DFT-LDA predicts that a (11-20)-oriented surface of trigonal ordered In<sub>0.5</sub>Ga<sub>0.5</sub>N (space group P3m1, #156) (6.6 Å thick film) has a surface formation energy of 1.6 J m⁻².
DFT (PBEsol) gives a neutral Co vacancy (VCo) in cubic FeCo<sub>3</sub> (space group Pm-3m, #221) (32 atoms/cell) a density of states within about 0.4 eV of the Fermi energy of 1.188 states/eV per atom, a spin polarisation near the Fermi level of -41.69 %, a total spin magnetic moment of the cell of 56.89 μ_B and a largest atomic spin magnetic moment of 2.575 μ_B.
DFT (PBE) predicts that a (110)-oriented surface of tetragonal ordered Sn<sub>0.5</sub>Si<sub>0.5</sub>C (space group I-42d, #122) (8.4 Å thick film) has an IP of 5.0 eV.
rVV10 predicts that orthorhombic MgGe<sub>3</sub>O<sub>4</sub> (space group Amm2, #38) has a formation enthalpy of -1.5 eV per atom.
PET-OMAD-S (machine-learned potential) gives a free-standing 2D crystal of Si<sub>6</sub>As<sub>5</sub>P a formation enthalpy of -0.1 eV per atom.
r2SCAN+D3(BJ)-ATM predicts that triclinic Mo<sub>6</sub>Ti (space group P-1, #2) has a density of states within about 0.4 eV of the Fermi energy of 0.593 states/eV per atom.
WC predicts that TaWMo (space group Amm2) has a calculated band gap E<sub>g</sub> of 0.0 eV.
MACE-MPA-0 (machine-learned potential) predicts that neutral H at an interstitial site (H<sub>i</sub>) in rhombohedral copper chromium disulfide (space group R3m, #160) (relative to the pure elements, supercell of 28 atoms) has an E<sub>form</sub> of 0.7 eV.
optB88-vdW predicts that the (101) surface of theta-Al2Cu (space group I4/mcm) (3.7 Å film) has a calculated band gap E<sub>g</sub> of 0.0 eV. In experiments on bulk Al2Cu (Al2Cu type, I4/mcm), the band gap is 0 eV (a metal, no gap).
rev-vdW-DF2 predicts that a freestanding sheet of GeBiSbTe₄ (space group Pm, monoclinic) (1-layer slab) has a mean nearest-neighbour (NN) spacing of 2.976 angstrom, a thickness excluding van der Waals radii of 11.27 angstrom, a lattice parameter along the a axis of 4.272 angstrom and a lattice constant b of 7.399 angstrom.
DFT-LDA predicts that a (11-20)-oriented surface of trigonal ordered Cd<sub>0.5</sub>Zn<sub>0.5</sub>S (space group P3m1, #156) (7.9 Å thick film) has an IP of 6.3 eV.
DFT (PBE) predicts that rock salt lutetium monobismuthide (space group Fm-3m, #225) has a density of states within about 0.2 eV of the Fermi energy of 0.145 states/eV per atom.